{"formula": "WCo3Al2", "sg": "P4/mmm", "case": "(101) surface, 5.3 Å film", "xc": "r2SCAN", "average DOS within approximately ±0.2 eV of the Fermi level [states/eV per atom]": 0.690}
{"formula": "YMn2Pd9", "sg": "P4/mmm", "case": "Li substituting for Pd (site 2 of 4), 1 out of 18", "xc": "PBEsol", "remark": "not the ground state", "substitutional energy [eV]": -0.36}
{"formula": "BaLaNO", "sg": "R3m", "case": "(11-20) surface plane, 7.5 Å slab", "xc": "r2SCAN+rVV10", "surface energy per unit area [J/m^2]": 0.98}
{"formula": "Na3TaS4", "sg": "I-42m", "case": "(100) surface plane, 9.2 Å slab", "xc": "HISS", "calculated band gap [eV]": 3.01}